DFT results

## Ge(100) 2×1 with both atoms of every dimer bearing one Cl, etch step H(g) → H (on its neighbour Ge), with the surface's Ge-Ge parted (the first reaction of H• near the Ge-Ge back bond of (*Ge)2GeCl2; once the site has reacted with 1 Cl2), A = 1.28 nm² per surface cell
r2SCAN+rVV10 results
remark: includes the strain of a crowded layer
product-state length of the new Ge-H bond: 1.55 Å

## Si0.5Ge0.5(100)-(2×1), with one H on each dimer atom, etch step (*Ge)SiF3 + HF(g) → *GeH + SiF4(g) (HF breaking the last Si-Ge back bond; once the site has reacted with 2 HF), at a site where one Si atom starts bonded to F at 1.58, F at 1.59, F at 1.59, Ge at 2.37 Å, 1.22 nm² cell
r2SCAN+rVV10 results
remark: one random arrangement of the alloy
product-state length of the new Ge-H bond: 1.53 Å